First-principles data

Calculations on Ge2MgTm2 (No. 127) with r2SCAN yield a median-to-maximum ratio of the plasma frequencies along the three principal axes of 0.73, an integrated solar absorptance A_sol of an optically flat surface of 53 %, a luminous transmittance in daylight (10 nm film) of 22 %, a quasi-static Q_LSPR (−ε_1/ε_2) at 633 nm of 0.00, a reflectance at 633 nm of 48 % and a reflectivity difference ΔR between polarisations at λ = 633 nm of 9 points.
With optB86b-vdW, we obtain for Cl3Na2Tl (No. 26) a density of 3.88 g cm⁻³ and an energy relative to competing phases of 51 meV per atom.